Formula & System & Functional & Remark & Result \\
\hline
amorphous SiO2 with 4.1 OH per nm² & reaction C7H5O2* + H* → PhCOOH at a full inhibitor layer of benzoic acid (bound by PhCOOH + OH* → C7H5O2* + H2O; 3.4 per nm²), 1.45 nm² cell & optB88-vdW//r2SCAN+rVV10 & r2SCAN+rVV10 missed its lab check on layers' densities and losses; one patch of a glass that a learned potential made; the slab has a lower form & ΔE$_{r}$ (products adsorbed on the surface) 0.72 eV; reaction energy including product desorption 1.83 eV; ΔE$_{des}$ (gaseous product) 1.11 eV \\
bare TiN(100) slab & reaction [C2H6N]* + RuCpEt(CO)2 → [C2H6N]Ru(C5H5)Et(CO)* + CO (RuCpEt(CO)2 = dicarbonyl(cyclopentadienyl)(ethyl)ruthenium) at a full inhibitor layer of bis(dimethylamino)dimethylsilane (bound by SiMe2(NMe2)2 → SiC4H12N* + C2H6N*; 1.1 per nm²), less one molecule per cell,, 1.78 nm² cell, gas at 10 Pa & transition-state theory on optB88-vdW//r2SCAN+rVV10 & not checked against measurements; an unconfirmed saddle; with estimated vibrations & log10[k(250 °C)/s⁻¹] for the adsorbed precursor state reacting -9.2 \\